compound  symmetry  system  functional  highest long-lived on-site d-electron moment in the paramagnetic (PM) phase [μB]  largest instantaneous d-shell moment m$_{inst}$ [μB]
CrPt12Zn3  P4/mmm  -1.5% biaxial strain in the (001) plane  PBEsol+DMFT  3.326  3.625